Simulation summary

Task: estimate the r2SCAN+rVV10 result for pyridine adsorbed on Ru(0001), with a quarter layer of O in hcp hollows (2×2) (coverage 0.99 per nm², intact).
Answer: shortest N_ads–Ru_surf bond distance 2.21 Å and largest change in C–N bond distance upon adsorption 0.013 Å